Simulation summary

Within HSE06 hybrid DFT, V3GaO8 (Cm, #8) (uniaxial [010] strain of -1.2%) is found to have a cell volume per atom of 11 Å³/atom.